Within DFT (r2SCAN), NaNp2F8 (space group P-1) is found to have a D(EF) with spin-orbit interaction of 0.74 per eV per atom. monoclinic IrIn3Sn (space group C2/m) was studied in DFT (r2SCAN), where its D(EF) with spin-orbit interaction equals 0.49 per eV per atom. Within DFT (r2SCAN), orthorhombic RhPtZnIn (space group Pmmm) is found to have a D(EF) with spin-orbit interaction of 0.25 per eV per atom. Within DFT (r2SCAN), tetragonal HgO is found to have a D(EF) with spin-orbit interaction of 0.23 per eV per atom. tetragonal FrEu2Cr2F11 (space group I4/mmm) was studied in r2SCAN+U, where its D(EF) with spin-orbit interaction equals 1.11 per eV per atom. La3Os (space group Pnma) was studied in DFT (r2SCAN), where its D(EF) with spin-orbit interaction equals 1.04 per eV per atom and its cohesive energy including spin-orbit coupling equals 4.99 eV per atom. monoclinic Ag2In4Sn (space group Cm) was studied in DFT (r2SCAN), where its D(EF) with spin-orbit interaction equals 0.40 per eV per atom. Within DFT (r2SCAN), hexagonal Y3Mg3Rh2Au (space group P-62m) is found to have a D(EF) with spin-orbit interaction of 0.58 per eV per atom. Within r2SCAN+rVV10, monoclinic Tl3Sc2CrTe6 (space group C2/m) is found to have a D(EF) with spin-orbit interaction of 0.13 per eV per atom. triclinic Mg2Ga4Sn (space group P-1) was studied in DFT (r2SCAN), where its D(EF) with spin-orbit interaction equals 0.28 per eV per atom. Within DFT (r2SCAN), tetragonal Au2CuGe (space group P4/mmm) is found to have a D(EF) with spin-orbit interaction of 0.30 per eV per atom. Within DFT (r2SCAN), orthorhombic La2Au3Al (space group Pmm2) is found to have a D(EF) with spin-orbit interaction of 0.63 per eV per atom.